{"formula": "amorphous InGaZnO4", "case": "Zn atom (bonded to 4 O; 3.77 Å from the defect) at an O vacancy holding one H (charge -1; as H on metal; the missing O was bonded to 3 In; nearest metals In at 1.9 Å, In at 2.0 Å, In at 2.2 Å, Zn at 3.0 Å and In at 3.1 Å)", "xc": "LAK on r²SCAN geometries", "remark": "such values missed their lab check; a learned potential made the glass; it may ionize in a larger cell; metals trap two of the electrons, and in HSE06 such forms are almost never as stable as charge +1; the sign means little, as η is near 1", "⁶⁷Zn quadrupole coupling constant (C_Q) [MHz]": -16.7}